DFT results

HSE06 on r2SCAN+rVV10 geometries run on vertical stack of monolayer HfS2 (top) and polar monolayer CuGaP2Se6 (bottom), √3 × √3 R30° on 1 × 1, polar layer strained to fit, switching from the away-from-HfS2 to the toward-HfS2 dipole state (remark: not checked against measurements) finished: change in the valence band discontinuity ΔEv (HfS2 minus polar layer) = -0.309 eV, change in the HfS2 conduction band edge measured from the polar layer's conduction band edge = -0.341 eV, change in the site-averaged electrostatic potential difference (HfS2 minus polar layer) = 0.325 V